DFT results

- trigonal BaSr2O3 in P-3m1, no. 164: r2SCAN+D3(BJ) electron effective mass m* 0.54 m₀
- tetragonal Cu2AlBSe4 in I-4, no. 82: r2SCAN+rVV10 electron effective mass m* 0.16 m₀
- rhombohedral ordered Ge2.5Sn0.5N4 in R-3m, no. 166: r²SCAN electron effective mass m* 0.19 m₀
- rhombohedral BaBi2O4 in R-3m, no. 166: vdW-DF3-opt1 electron effective mass m* 0.66 m₀
- trigonal SrBe2P2 in P-3m1, no. 164: MS2 (remark: doubtful) electron effective mass m* 0.43 m₀
- Ca2CrSbO6 in C2/m: HSE06 electron effective mass m* 0.83 m₀
- monoclinic AlPS2Se2 in C2, no. 5: LDA electron effective mass m* 0.56 m₀
- wolframite-type MgMoO4 in P2/c: r2SCAN+rVV10 electron effective mass m* 1.80 m₀
- monoclinic Sn2PtS4Se2 in C2/m, no. 12: rMS-RPBEl electron effective mass m* 0.36 m₀
- monoclinic Sn3S5Se in Cm, no. 8: TASK (remark: doubtful) electron effective mass m* 0.46 m₀
- BeZn2SSe2 in Imm2: r²SCAN electron effective mass m* 0.20 m₀
- cubic MgZrIrIn in F-43m, no. 216: HSE06 electron effective mass m* 0.92 m₀
- trigonal Sc2CF2 in P-3m1, no. 164: HISS+SOC electron effective mass m* 0.65 m₀
- monoclinic PNO2Cl6 in C2/m, no. 12: rVV10 (remark: doubtful) electron effective mass m* 8.41 m₀
- monoclinic YNbO4 in C2/m, no. 12: GGA-PBEsol electron effective mass m* 1.20 m₀
- PtSeBr2 in P21/m: rev-vdW-DF2 electron effective mass m* 0.43 m₀
- BaSrBi2O2S3 in Cm: HSE12s (remark: doubtful) electron effective mass m* 0.44 m₀
- orthorhombic La4SeS3F4 in Fmm2, no. 42: r²SCAN electron effective mass m* 0.43 m₀
- rhombohedral Na4SrAs2 in R-3m, no. 166: MN15-L electron effective mass m* 0.12 m₀
- monoclinic BaAs2Sb in C2/m, no. 12: r²SCAN electron effective mass m* 0.32 m₀
- rhombohedral Al4BAs5 in R3m, no. 160: r²SCAN electron effective mass m* 0.12 m₀
- trigonal Ba3Hf2SnO9 in P-3m1, no. 164: r²SCAN electron effective mass m* 0.76 m₀
- tetragonal LiCuIn2Te4 in I-42m, no. 121: GGA-PBEsol electron effective mass m* 0.06 m₀
- hexagonal CsCaCO3F in P-6m2, no. 187: LDA electron effective mass m* 0.51 m₀